r2SCAN shifted to the HSE06 gap predicts that monoclinic neptunium(IV) selenite in #14 has a n∞ of 1.95, an ε∞ of 3.79, a refractive index n (λ = 589 nm) of 1.99, a static electronic birefringence of 0.083, a Δn(589 nm) of 0.090 and an Abbe's number of 29. r2SCAN+U gives Ruddlesden-Popper K3Ni2F7 a conduction-band effective mass of 4.40 mₑ. r2SCAN+rVV10 predicts that monoclinic Cs2IrCl4F2 in #12 has a conduction-band effective mass of 20.00 mₑ. r2SCAN predicts that orthorhombic BaRhIn4 in #63 has a free-carrier plasma frequency of 3.85 eV, an rms electron group velocity at EF of 5.60 ×10⁵ m/s, a bulk resistivity × electron mean free path of 19.9 ×10⁻¹⁶ Ω m², a smallest principal plasma frequency of 3.08 eV, a highest plasma frequency ωp in any direction of 4.92 eV and a figure of merit ρλ along the optimal transport axis of 12.2 ×10⁻¹⁶ Ω m². r2SCAN gives NiPd8Pt2 in C2/m a minimum nickel–palladium bond distance d_min of 2.68 angstrom, a nearest-neighbour spacing d(Pd–Pd) of 2.69 angstrom and a nearest-neighbour spacing d(Pt–Pt) of 2.74 angstrom. r2SCAN gives LaMnNi2 in R-3m a bare intraband plasma frequency ħω_p of 3.09 eV, a lowest volume plasmon energy Ep of 8.85 eV, a plasmonic FOM (−Re ε/Im ε) at 633 nm of 0.10, a solar absorptance αs (opaque) of 41 %, a T_vis of a 10 nm film of 23 % and an avg. Im ε_inter for λ from 800 to 2500 nm of 37. HSE06 predicts that monoclinic CsYCoBr6 in #5 has a calculated direct band gap of 4.13 eV. r2SCAN+SOC gives monoclinic Cs2Cd3F8 in #12 a VB spin splitting of 0.00 meV, a valence-band spin-splitting coefficient α of 0.00 eV Å, a conduction-electron spin splitting of 0.00 meV and a k-linear conduction-band spin-splitting coefficient of 0.00 eV Å. r2SCAN predicts that Li3CeS3 in R-3 has an electron effective mass for density of states calculations of 23 mₑ, a conduction-band effective DOS at room temperature of 2.7e+21 cm⁻³, a separation between the lowest conduction band and the next one of the same spin of 0.00 eV, an absolute energy difference between the majority- and minority-spin conduction band edges of 0.52 eV, a hole effective mass of 42 mₑ and a hole density-of-states effective mass of 13 mₑ. r2SCAN predicts that orthorhombic Ca2Ni3Ga4 in #69 has a resistivity–mean free path product along the worst axis of 22.6 ×10⁻¹⁶ Ω m². r2SCAN gives orthorhombic VSn2 in #70 a PDOS(EF) of vanadium 3d orbitals per eV per atom of V of 0.75, a PDOS(EF) of tin 5s orbitals per eV per atom of Sn of 0.040 and a PDOS(EF) of tin 5p orbitals per eV per atom of Sn of 0.26. r2SCAN gives orthorhombic Ba2Ni2Au in #71 a PDOS(EF) of barium 5d orbitals per eV per atom of Ba of 0.51, a PDOS(EF) of nickel 3d orbitals per eV per atom of Ni of 0.60 and a PDOS(EF) of gold 5d orbitals per eV per atom of Au of 0.15. r2SCAN predicts that SrAu4Ga2Sn in R-3m has a reflectance at 450 nm of 79 %, a reflectance at 550 nm of 73 %, a reflectance at 633 nm of 73 % and a reflectance at 650 nm of 73 %. r2SCAN+U predicts that Rb2NaUCl6 in P21/c has a separation of the two highest valence bands in the VBM spin channel of 0.00 eV. r2SCAN predicts that orthorhombic AgSn5 in #65 has a density of states at the Fermi energy including spin-orbit interaction of 0.44 per eV per atom. HSE06 gives CoF3 in C222 a calculated band gap of 3.89 eV. r2SCAN+rVV10 gives monoclinic NiIrTe4 in #10 a bulk modulus K of 58 GPa. r2SCAN+rVV10 gives C17H14O7 in P-1 an E_form of -0.33 eV/atom. r2SCAN gives triclinic Ca5Mo2N7 in #2 a mh* (4° from a) of 2.6 mₑ, an effective mass of holes at 2° to the b-axis of 6.2 mₑ and a mh at 4° to the (001) plane normal of 22 mₑ. r2SCAN gives orthorhombic Mg8RhIn2 in #71 a reflectance at 450 nm of 71 %, a reflectance at 550 nm of 69 %, a reflectance at 633 nm of 68 % and a reflectance at 650 nm of 67 %. r2SCAN+rVV10 gives monoclinic Pb3(BO3)2 in #12 a Pb 6s electron count per atom (filled states) of 1.8, a mean energy of the filled lead 6s states measured from the valence band edge of -5.56 eV, a Pb 6p electron count per atom (filled states) of 1.0, a mean energy of the filled lead 6p states measured from the valence band edge of -3.21 eV, a B 2p electron count per atom (filled states) of 1.0 and a mean energy of the filled boron 2p states measured from the valence band edge of -4.63 eV. r2SCAN gives triclinic NaCm(SeO4)2 in #2 a principal component of the electric field gradient at the sodium site of 1.06 ×10²¹ V/m², an EFG asymmetry parameter η at the Na site of 0.29, a modulus of the sodium nuclear quadrupole coupling e²Qq/h of 2.68 MHz and a highest nuclear quadrupole resonance frequency of sodium of 1.36 MHz. r2SCAN gives monoclinic Mg2NiGe2 in #12 a bare intraband plasma frequency ħω_p of 4.76 eV, a smallest principal Drude plasma energy ħω_p of 3.67 eV, a lowest volume plasmon energy Ep of 15.76 eV, a solar absorptance αs (opaque) of 44 %, a T_vis of a 10 nm film of 23 % and a bandwidth of hyperbolic dispersion of 0.00 eV. r2SCAN+rVV10 shifted to the HSE06 gap predicts that dimorphite (tetraarsenic trisulfide) has a n∞ of 2.59, an ε∞ of 6.71, a refractive index n (λ = 589 nm) of 2.79, a static electronic birefringence of 0.059, a Δn(589 nm) of 0.057 and a direct absorption edge (α = 1 μm⁻¹) of 3.08 eV.